Computed values

Cd₃Cu₃P₄ in P-42m, no. 111, under 6 GPa pressure / DFT-PBE / dilatation ΔV/V -6.906 %
GeSb₂Se₄ in I-4m2, no. 119, under 6 GPa pressure / DFT-PBEsol / dilatation ΔV/V -8.289 %
Mn2AlAs3 in P-6m2, at 3 GPa / DFT-PBEsol / dilatation ΔV/V -3.485 %
In₃Al₃P₂Sb₄ in P3m1, no. 156, under 2 GPa pressure / DFT (r2SCAN) / dilatation ΔV/V -3.290 %